* MoGe$_2$(100) surface (#62), 9.5 Å film: DFT-r2SCAN electronic density of states near the Fermi level (within about 0.2 eV) 0.520 states/eV per atom